fluorine-terminated α-phase Al2O3(0001), terminal F 5.1 nm⁻², bridging F 5.1 nm⁻², etch step *AlF2 + HCl(g) → *AlF2-Cl + H (on 1 O) (HCl splitting its H-Cl bond), lateral cell size: 1.37 nm²; transition-state theory on HSE06-D3(BJ)//r²SCAN+rVV10 (remark: not checked against measurements); log10 of the rate of crossing the barrier in s⁻¹ (from the gas at 1 Torr, per free site, 25 °C) -3.1; log10 of the rate of crossing the barrier in s⁻¹ (from the gas at 1 Torr, per free site, 250 °C) -0.7; log10 of the rate of crossing the barrier in s⁻¹ (from the gas at 1 Torr, per free site, 600 °C) 0.7; log10 of the rate constant of crossing the barrier in s⁻¹ (from the adsorbed state, 25 °C) 1.1; log10 of the rate constant of crossing the barrier in s⁻¹ (from the adsorbed state, 250 °C) 6.0; log10 of the rate constant of crossing the barrier in s⁻¹ (from the adsorbed state, 600 °C) 8.7
Si(100)-(2×1):Cl with one Cl per dimer atom, etch step (*Si)2(*SiCl)SiCl + HCl(g) → (*Si)2SiCl2 + *SiHCl (HCl breaking the Si-Si dimer bond; doped with As; As in place of a subsurface Si, two bonds from the site), lateral cell size: 1.18 nm²; transition-state theory on r²SCAN+rVV10 (remark: this method missed its lab check on barriers; a lower path may exist; a state is metallic, and so sensitive to the k-mesh; for very heavy doping, and the dopant's effect is uncertain by about 0.1 eV); log10 of the rate of crossing the barrier in s⁻¹ (from the gas at 1 Torr, per free site, 25 °C) -22.9; log10 of the rate of crossing the barrier in s⁻¹ (from the gas at 1 Torr, per free site, 250 °C) -11.9; log10 of the rate of crossing the barrier in s⁻¹ (from the gas at 1 Torr, per free site, 600 °C) -5.9; log10 of the rate constant of crossing the barrier in s⁻¹ (from the adsorbed state, 25 °C) -17.0; log10 of the rate constant of crossing the barrier in s⁻¹ (from the adsorbed state, 250 °C) -5.2
hydroxylated α-cristobalite SiO2(101) with 4.9 single silanols per nm², reaction O-VO(OiPr)2* + H2O → O-VO(OH)(OiPr)* + iPrOH (co-reactant's ligand exchange; following O-H* + VO(OiPr)3 → O-VO(OiPr)2* + iPrOH; the grafted V is bonded to one O of the surface), 1.63 nm² simulation cell; transition-state theory on rev-vdW-DF2//r²SCAN+rVV10 (remark: r2SCAN+rVV10 missed its lab check on barriers; the products lie above the transition state; the reference surface relaxed to a lower form); log10 of the rate of crossing the barrier in s⁻¹ (from the gas at 1 Torr, per free site, 100 °C) 0.5; log10 of the rate of crossing the barrier in s⁻¹ (from the gas at 1 Torr, per free site, 200 °C) 0.5; log10 of the rate of crossing the barrier in s⁻¹ (from the gas at 1 Torr, per free site, 300 °C) 0.5; log10 of the rate of crossing the barrier in s⁻¹ (from the gas at 1 Torr, per free site, 400 °C) 0.6; log10 of the rate constant of crossing the barrier in s⁻¹ (from the adsorbed state, 100 °C) 3.4; log10 of the rate constant of crossing the barrier in s⁻¹ (from the adsorbed state, 200 °C) 5.1
surface-fluorinated monoclinic HfO2(-111) (F coverage: 18.3 atoms/nm²), ligand transfer F* + SiBr4 → Br* + SiFBr3, which hands Br to a top Hf atom (originally bonded to 5 F and 3 O), in-plane supercell area: 1.31 nm2; transition-state theory on RPBE//r²SCAN+rVV10 (remark: r2SCAN+rVV10 missed its lab check on barriers; a higher saddle may lie on the way; a lower path may exist; the starting site has a lower form; the surface is metastable, as it has a lower form); log10 of the rate of crossing the barrier in s⁻¹ (from the gas at 1 Torr, per free site, 150 °C) -28.7; log10 of the rate of crossing the barrier in s⁻¹ (from the gas at 1 Torr, per free site, 250 °C) -23.1; log10 of the rate of crossing the barrier in s⁻¹ (from the gas at 1 Torr, per free site, 350 °C) -19.3
(111) surface of germanium with one H atop every top-layer Ge atom, etch step (*Ge)3GeCl + H2O(g) → (*Ge)2GeCl(OH) + *GeH (H2O breaking the Ge-Ge back bond), in-plane supercell area: 1.25 nm2; transition-state theory on RPBE//r²SCAN+rVV10 (remark: r2SCAN+rVV10 missed its lab check on barriers); log10 of the rate of crossing the barrier in s⁻¹ (from the gas at 1 Torr, per free site, 25 °C) -38.1; log10 of the rate of crossing the barrier in s⁻¹ (from the gas at 1 Torr, per free site, 250 °C) -20.8; log10 of the rate of crossing the barrier in s⁻¹ (from the gas at 1 Torr, per free site, 600 °C) -11.5
LaF3(0001) facet, ligand transfer F* + SiF2Cl2 → Cl* + SiF3Cl, which hands Cl to a top La atom (originally bonded to 9 F), in-plane supercell area: 1.33 nm2; transition-state theory on rev-vdW-DF2//r²SCAN+rVV10 (remark: r2SCAN+rVV10 missed its lab check on barriers; a higher saddle may lie on the way; other bonds change too; the saddle covers only a later part of the step); log10 of the rate of crossing the barrier in s⁻¹ (from the gas at 1 Torr, per free site, 150 °C) 2.1; log10 of the rate of crossing the barrier in s⁻¹ (from the gas at 1 Torr, per free site, 250 °C) 1.7; log10 of the rate of crossing the barrier in s⁻¹ (from the gas at 1 Torr, per free site, 350 °C) 1.5; log10 of the rate constant of crossing the barrier in s⁻¹ (from the adsorbed state, 150 °C) 7.9; log10 of the rate constant of crossing the barrier in s⁻¹ (from the adsorbed state, 250 °C) 8.8; log10 of the rate constant of crossing the barrier in s⁻¹ (from the adsorbed state, 350 °C) 9.4
β-Si3N4(10-10) with surface group densities of 4.5 nm⁻² for NH2 and 4.5 nm⁻² for NH, etch step (*N)SiF3 + H2O(g) → *NH + SiF3(OH)(g) (H2O breaking the last Si-N back bond; once the site has reacted with 2 HF; the site also has a dative bond to *NH2), lateral cell size: 1.32 nm²; transition-state theory on HSE06-D3(BJ)//r²SCAN+rVV10 with a CCSD(T) cluster correction (remark: r2SCAN+rVV10 missed its lab check on barriers; a higher saddle may lie on the way); log10 of the rate of crossing the barrier in s⁻¹ (from the gas at 1 Torr, per free site, 25 °C) -4.1; log10 of the rate of crossing the barrier in s⁻¹ (from the gas at 1 Torr, per free site, 250 °C) -1.7; log10 of the rate of crossing the barrier in s⁻¹ (from the gas at 1 Torr, per free site, 600 °C) -0.4; log10 of the rate constant of crossing the barrier in s⁻¹ (from the adsorbed state, 25 °C) -3.2; log10 of the rate constant of crossing the barrier in s⁻¹ (from the adsorbed state, 250 °C) 3.2; log10 of the rate constant of crossing the barrier in s⁻¹ (from the adsorbed state, 600 °C) 6.5
H-covered InN(0001)-(2×2) surface with N adatoms, reaction CH3(g) + H* → CH4(g) (abstraction by a radical) at a surface N adatom, 1.30 nm² simulation cell; transition-state theory on r²SCAN+rVV10 (remark: this method missed its lab check on barriers; a higher saddle may lie on the way; the barrier may be largely the molecule's release from another site); log10 of the rate of crossing the barrier in s⁻¹ (from the gas at 1 Torr, per free site, 400 °C) 1.7; log10 of the rate of crossing the barrier in s⁻¹ (from the gas at 1 Torr, per free site, 550 °C) 2.2; log10 of the rate of crossing the barrier in s⁻¹ (from the gas at 1 Torr, per free site, 700 °C) 2.5